{"compound": "MoRu", "space_group": "P-6m2, #187", "method": "PET-OMat-S (machine-learned potential)", "formation energy per atom [eV atom⁻¹]": 0.07}